crystal & space group & method & result \\
\hline
Tm₂SnS₄ & Fd-3m & r2SCAN+rVV10 & density 5.30 g/cm3; energy relative to competing phases 83 meV atom⁻¹ \\
AcAl₄ & I4/mmm & DFT (PBEsol) & density 5.08 g/cm3; energy relative to competing phases -18 meV atom⁻¹; DOS at EF 0.48 per eV per atom \\